* NaLuS2 (space group R-3m), (11-20) surface, 3.9 Å film: r²SCAN surface energy 0.76 J/m^2
* GeSiTi2(100) (space group C2/m), 6.5 Å film: r²SCAN (remark: doubtful: it includes the strain energy of another functional's geometry) surface energy 1.01 J/m^2
* Sn2GeSeTe2 (space group P3m1), (11-20) surface, 6.4 Å film: PBEsol surface energy 0.42 J/m^2
* epsilon-Ti2N (space group P42/mnm), (001) surface, 4.5 Å film: PBE (remark: doubtful: it includes the strain energy of another functional's geometry) surface energy 2.63 J/m^2
* CoFeSi4(001) (space group C2/m), 12.9 Å film: PBEsol (remark: doubtful) surface energy 2.25 J/m^2
* Bi2OSr4(100) (space group I4/mmm), 5.1 Å film: PBE surface energy 0.54 J/m^2
* zirconium diselenide(100) (space group P21/c), 19.2 Å film: PBEsol surface energy 0.51 J/m^2
* SnPb3Se2Te2 (space group C2/m), (100) surface, 21.6 Å film: WC (remark: doubtful: it includes the strain energy of another functional's geometry) surface energy 0.39 J/m^2
* Fe4Ni(100) (space group C2/m), 5.7 Å film: PBE (remark: doubtful: it includes the strain energy of another functional's geometry) surface energy 3.00 J/m^2
* AgCl3Li2(010) (space group Immm), 10.5 Å film: PET-OMat-S (machine-learned potential) surface energy 0.11 J/m^2
* Al2CoRu(110) (space group P4/mmm), 8.2 Å film: RPBE (remark: doubtful: it includes the strain energy of another functional's geometry) surface energy 2.00 J/m^2
* MgHg2 (space group I4/mmm), (110) surface, 5.5 Å film: PBE surface energy 0.29 J/m^2
* Ti2CN (space group R-3m), (11-20) surface, 4.5 Å film: PBE surface energy 3.28 J/m^2
* WC-type molybdenum monocarbide(11-20), 5.8 Å film: PBE surface energy 3.29 J/m^2
* P2TaV(010) (space group Imm2), 8.2 Å film: r²SCAN (remark: doubtful: it includes the strain energy of another functional's geometry) surface energy 2.82 J/m^2
* GeNiPd(100) (space group P4/nmm), 7.3 Å film: RPBE (remark: doubtful: it includes the strain energy of another functional's geometry) surface energy 1.38 J/m^2
* rock-salt ZrN (space group Fm-3m), (110) surface, 19.3 Å film: SevenNet-l3i5 (machine-learned potential) surface energy 2.25 J/m^2
* wurtzite InSb (space group P63mc), (10-10) surface, 4.0 Å film: PBEsol surface energy 0.36 J/m^2
* Co2PdNi (space group Pmmm), (110) surface, 8.3 Å film: PBE (remark: doubtful: it includes the strain energy of another functional's geometry) surface energy 1.87 J/m^2
* PbCdSnTe3 (space group P3m1), (11-20) surface, 4.4 Å film: r²SCAN surface energy 0.14 J/m^2
* AlAsGaSb(11-20) (space group R3m), 4.2 Å film: r²SCAN surface energy 0.53 J/m^2
* K2NiF4-type potassium tetrafluoromanganate(II), (001) facet, 13.1 Å film: PBEsol surface energy 0.23 J/m^2
* As3IZn2(001) (space group C2/c), 3.9 Å film: PBE surface energy 0.27 J/m^2
* C11b molybdenum disilicide(100), 4.8 Å film: LDA (remark: doubtful: it includes the strain energy of another functional's geometry) surface energy 3.01 J/m^2